{"formula": "Cd5SSe2Te2", "sg": "Cm", "case": "(010) surface, 8.8 Å film", "xc": "HISS", "theoretical lowest direct band-gap energy E_dir [eV]": 2.524}
{"formula": "YSeF", "sg": "P63/mmc", "case": "(10-10) surface, 7.0 Å film", "xc": "HISS+SOC", "theoretical lowest direct band-gap energy E_dir [eV]": 3.783}